| crystal | space group | functional | shear modulus of elasticity [GPa] | elastic modulus (E) [GPa] |
|---|---|---|---|---|
| Co6O19Sr7 | #13 | r²SCAN | 55 | 144 |
| Mo7Nb3 | #12 | r²SCAN | 103 | 270 |